Simulation summary

With r²SCAN, we obtain for In4Se5 [I4/m] an E_f of -0.61 eV/atom.
With r²SCAN, we obtain for a (11-20) slab of Li2RuSi3 (lithium ruthenium silicide) [P6_3/mmc, #194] an E_surf of 0.95 J/m^2.